Calculations on tetragonal V7Sn in I4/mmm, No. 139 with r²SCAN yield a ρλ figure of merit along the worst transport axis of 23.6 ×10⁻¹⁶ Ω m² and a transport spin polarization of -7 %.